Computed values

## Ga2Al2AsSb3 (Cm, monoclinic), neutral antisite As on the Sb sublattice (As_{Sb}) (site 5 of 6), pure-element reservoirs, 48-atom supercell
hybrid DFT (HSE06) results
remark: doubtful: it includes the strain energy of another functional's geometry
E_f: -0.39 eV

## Ag2HgSnTe4 (I-42m), neutral Te-on-Ag antisite, 32-atom cell, from the pure elements
MACE-MPA-0+D3(BJ) (machine-learned potential) results
E_f: 0.92 eV

## CdZn3S2Te2 (Pm, monoclinic), neutral antisite Te on the Zn sublattice (Te_{Zn}) (site 3 of 3), pure-element reservoirs, 32-atom supercell
r²SCAN+D3(BJ) results
E_f: 3.21 eV

## ZrRh6Ge4 (P-6m2, hexagonal), neutral antisite Zr on the Ge sublattice (Zr_{Ge}) (9-fold site), pure-element reservoirs, 33-atom supercell
DFT (r2SCAN) results
E_f: 0.80 eV

## Hf3SnN2 (P63/mmc, hexagonal), neutral N vacancy defect (v_{N}), pure-element reservoirs, 36-atom supercell
hybrid DFT (HSE06) results
remark: doubtful: it includes the strain energy of another functional's geometry
E_f: 3.36 eV

## YAl (Pm-3m), neutral Al-on-Y antisite, 32-atom cell, Al-rich
MACE-MPA-0 (machine-learned potential) results
E_f: 0.31 eV

## RhZn2Ga (P4/mmm, tetragonal), neutral Ga vacancy defect (v_{Ga}), pure-element reservoirs, 32-atom supercell
DFT (PBEsol) results
remark: doubtful
E_f: 0.89 eV

## Cs₂WClBr₅ (I4mm, no. 107), neutral W on the Br site (site 1 of 2), 36-atom supercell, elemental reference states
r²SCAN+SOC results
remark: doubtful: it includes the strain energy of another functional's geometry
E_f: 6.81 eV

## YAgSnTe3 (P21/m), neutral Te vacancy (next to 2 Sn and 3 Y), 24-atom cell, from the pure elements
DFT (r2SCAN) results
E_f: 3.02 eV

## SrPdF6 (R-3, rhombohedral), neutral Sr vacancy defect (v_{Sr}), pure-element reservoirs, 32-atom supercell
WC results
remark: doubtful: it includes the strain energy of another functional's geometry
E_f: 12.90 eV

## ZrNi8Zn3 (P3m1, trigonal), neutral antisite Zr on the Ni sublattice (Zr_{Ni}) (site 2 of 4), pure-element reservoirs, 36-atom supercell
hybrid DFT (HSE06) results
remark: doubtful: it includes the strain energy of another functional's geometry
E_f: -0.99 eV

## Zr5Ru6Al (Immm), neutral Ru-on-Zr antisite (site 3 of 3), 24-atom cell, from the pure elements
rev-vdW-DF2 results
remark: doubtful: it includes the strain energy of another functional's geometry
E_f: 2.86 eV

## ScRu2Ga2 (P4/mbm, tetragonal), neutral antisite Sc on the Ru sublattice (Sc_{Ru}), pure-element reservoirs, 30-atom supercell
DFT (r2SCAN) results
remark: doubtful: the cell's symmetry or starting geometry may have kept it from a lower structure
E_f: 0.66 eV

## BaCoF6 (R-3m, rhombohedral), neutral F vacancy defect (v_{F}), pure-element reservoirs, 32-atom supercell
r²SCAN+rVV10 results
remark: doubtful: it includes the strain energy of another functional's geometry
E_f: 1.65 eV

## CsCd4P3 (P4/mmm, tetragonal), neutral P vacancy defect (v_{P}) (4-fold site), pure-element reservoirs, 32-atom supercell
TM results
remark: doubtful: it includes the strain energy of another functional's geometry
E_f: 1.64 eV

## NaMnBi (P4/nmm), neutral Mn interstitial, 24-atom cell, from the pure elements
DFT (r2SCAN) results
remark: doubtful: it includes the strain energy of another functional's geometry
E_f: 2.59 eV

## Ba2CdBi2 (Cmc21, orthorhombic), neutral Ba vacancy defect (v_{Ba}) (7-fold site), pure-element reservoirs, 30-atom supercell
PET-MAD-S 1.6+D3(BJ) (machine-learned potential) results
E_f: 3.65 eV

## MgCd7Te8 (Fmm2, orthorhombic), neutral Te vacancy defect (v_{Te}) (site 3 of 4), pure-element reservoirs, 32-atom supercell
DFT (PBEsol) results
E_f: 2.60 eV

## Ge8S3Te5 (Cm, monoclinic), neutral antisite S on the Ge sublattice (S_{Ge}) (site 3 of 5), pure-element reservoirs, 32-atom supercell
PET-OMAD-S (machine-learned potential) results
E_f: 1.15 eV

## CdZnSeTe (I212121, orthorhombic), neutral Se vacancy defect (v_{Se}) (site 1 of 2), pure-element reservoirs, 32-atom supercell
hybrid DFT (HSE06) results
E_f: 3.28 eV

## Ca5MgGa2 (Fmmm, orthorhombic), neutral Mg vacancy defect (v_{Mg}), pure-element reservoirs, 32-atom supercell
MS-B86bl results
remark: doubtful: it includes the strain energy of another functional's geometry
E_f: 0.38 eV

## In3AlSb4 (Pm, monoclinic), neutral antisite In on the Al sublattice (In_{Al}), pure-element reservoirs, 32-atom supercell
MS1 results
remark: doubtful: it includes the strain energy of another functional's geometry
E_f: 0.18 eV

## Cd2Zn5S6Se (R3m, rhombohedral), neutral S vacancy defect (v_{S}) (site 1 of 6), pure-element reservoirs, 42-atom supercell
DFT (r2SCAN) results
E_f: 4.17 eV

## HfSn2GeO8 (Cm), neutral O vacancy (site 1 of 8), 36-atom cell, from the pure elements
SevenNet-0 (machine-learned potential) results
E_f: 4.39 eV